Simulation summary

We ran HSE06+D3(BJ) on Al4TeSe2S (Pm) and found that its volume is 24.7 A^3/atom.